DFT results

H$_2$NaO$_4$Sb (P2$_1$/c) was studied in r2SCAN+rVV10, where its formation enthalpy equals -1.49 eV per atom.

Within r2SCAN, CaLaMgO$_6$Sb (Pc) is found to have a formation enthalpy of -2.87 eV per atom.

Within r2SCANh, Cd$_{16}$Ge$_{15}$N$_{32}$Pb (P1) is found to have a formation enthalpy of -0.06 eV per atom.

Within HSE06, Cu$_2$PbS$_4$Si (Ama2) is found to have a formation enthalpy of -0.58 eV per atom.

MgZnSe4 (P21/c) was studied in r2SCAN, where its formation enthalpy equals -0.71 eV per atom.

Within HSE06, BeAl3SiAs5 (P2) is found to have a formation enthalpy of -0.45 eV per atom.

Within r2SCAN, Nb$_4$Ni$_{14}$Sb$_2$Tl (I4/mmm) is found to have a formation enthalpy of -0.22 eV per atom.

Mo$_{17}$S$_{36}$Si (P-6m2) was studied in HSE06+D3, where its formation enthalpy equals -0.89 eV per atom.

Within r2SCAN+rVV10, HfSb$_6$SiTe$_{12}$ (P3m1) is found to have a formation enthalpy of -0.20 eV per atom.

ScZr2Co (Pnma) was studied in r2SCAN, where its formation enthalpy equals -0.11 eV per atom.

ClGaHP (P-3m1) was studied in HSE06+D3, where its formation enthalpy equals -0.56 eV per atom.

ScIn2Se4 (R-3m) was studied in rev-vdW-DF2, where its formation enthalpy equals -0.86 eV per atom.

Within r2SCAN+rVV10, La$_4$Te$_3$Zn (Pm-3m) is found to have a formation enthalpy of -1.43 eV per atom.

LiNiSn (F-43m) was studied in r2SCAN, where its formation enthalpy equals -0.13 eV per atom.

Ge$_2$MoNb$_2$ (P4/mbm) was studied in r2SCAN, where its formation enthalpy equals -0.34 eV per atom.

LiPd$_2$ScTe$_2$ (P-4m2) was studied in r2SCAN+rVV10, where its formation enthalpy equals -0.98 eV per atom.

Within r2SCAN+rVV10, La$_3$NTe (Pnma) is found to have a formation enthalpy of -1.37 eV per atom.

Within HSE06+D3, Al$_2$Mg$_3$N$_2$O$_3$ (R3m) is found to have a formation enthalpy of -2.33 eV per atom.

Er$_2$NiRuSiSn$_2$Te (P4/nmm) was studied in r2SCAN, where its formation enthalpy equals -0.86 eV per atom.

Within r2SCAN+rVV10, NaSr2Mg2O2F5 (I4/mmm) is found to have a formation enthalpy of -3.48 eV per atom.

Within r2SCAN+rVV10, CsO$_9$TaY$_4$ (P2$_1$/m) is found to have a formation enthalpy of -3.54 eV per atom.

Within r2SCAN, BiO$_{56}$P$_{16}$Tl$_{31}$ (Cm) is found to have a formation enthalpy of -1.77 eV per atom.

Within LDA, Hf$_6$N$_{12}$ScZr$_3$ (P2/m) is found to have a formation enthalpy of -2.02 eV per atom.

Within r2SCAN+U+rVV10, As$_2$H$_4$Mn$_3$O$_8$ (P-3) is found to have a formation enthalpy of -1.52 eV per atom.